Calculated properties

DFT-r2SCAN predicts that the (10-13) surface of CdTa2N3 (P63/mcm) has a surface energy γ of 0.62 J/m².

DFT-r2SCAN predicts that the (210) facet of SnPdSe (P2₁3) has a surface energy γ of 0.74 J/m².

DFT-r2SCAN predicts that the (101) facet of La₄O₄Se₂S (Amm2) has a surface energy γ of 0.69 J/m².

DFT-r2SCAN predicts that the (011̄2) facet of Cr₅Se₆S₂ (P3̄m1) has a surface energy γ of 0.62 J/m².

r²SCAN+rVV10 gives the (021) surface of ScGeTe4 (Cmc21) a surface energy γ of 0.24 J/m².

r²SCAN+rVV10 gives the (101) facet of AlBiTeCl₄ (I4̄) (alt. termination) a surface energy γ of 0.24 J/m².

DFT-r2SCAN gives the (021) facet of Sc₅O (C2/c) a surface energy γ of 1.24 J/m².

DFT-r2SCAN gives the (01-15) surface of Ba3Ta2O8 (R-3m) a surface energy γ of 0.61 J/m².

DFT (LDA) gives the (010) facet of ZnBa₆Li₂ (Fmmm) a surface energy γ of 0.36 J/m².

r²SCAN+U predicts that the (310) facet of W₃Ni₂MgO₁₂ (P2/c) has a surface energy γ of 1.01 J/m².

DFT-r2SCAN predicts that the (013) surface of Mn3Zn11 (Immm) has a surface energy γ of 1.07 J/m².

r²SCAN+rVV10 predicts that the (001) facet of Sn₃InTe₄ (P4/mmm) has a surface energy γ of 0.35 J/m².

r²SCAN+rVV10 gives the (100) facet of CaBaSi (Pnma) a surface energy γ of 0.68 J/m².

DFT-r2SCAN gives the (001) facet of Cu₅Mn₃ (Cmmm) a surface energy γ of 1.63 J/m².

DFT-r2SCAN gives the (210) surface of Y2Zr3Si4 (P41212) a surface energy γ of 1.83 J/m².

r²SCAN+rVV10 gives the (11-1) surface of AgGaTeSe (Cc) a surface energy γ of 0.45 J/m².